hydroxylated α-cristobalite SiO2(101) (single silanols, 4.9 OH/nm²), band of the bend of OH bonded to Si (the highest in wavenumber of 3 such; one mode per cell) at the reacting site after the step O-SiH2I* + H2O → O-SiH2(OH)* + HI (earlier: SiH2I2 binds at O-H and loses I as HI), cell covering 1.6 square nanometres
functional: r²SCAN+rVV10
remark: not checked against measurements; the product may have lower forms
infrared intensity (per cell, field normal to the surface): 3.8 km/mol

Si(100)-2×1 saturated with one OH and one H per dimer (OH groups aligned on one side of the row), band of the symmetric Si-C stretch of CH3 bonded to Si (mixed with the symmetric Si-O stretch of O bonded to two Si; rock of CH3 bonded to Si; one mode per cell) at the reacting site after the step O-H* + SiMe3(NMe2) → O-SiMe3* + HNMe2, cell covering 1.2 square nanometres
functional: DFT (PBEsol)
remark: not checked against measurements; the product may have lower forms; rough, from few k-points
infrared intensity (per cell, summed over both in-plane directions): 2.8 km/mol

β-Si3N4(0001) surface terminated with 6.0 NH2 and 6.0 NH per nm², band of the Hf-N stretch of NH2 bonded to Hf (mixed with the rock of NH2 bonded to Hf and Si; motion of the slab's own bonds; one mode per cell) at the reacting site after the step N-HfCl3* + NH3 → N-HfCl2(NH2)* + HCl (earlier: HfCl4 binds at N-H and loses Cl as HCl), cell covering 1.5 square nanometres
functional: rev-vdW-DF2
remark: not checked against measurements; the product may have lower forms; less sure, as it couples to atoms that were held
infrared intensity (per cell, field normal to the surface): 0.1 km/mol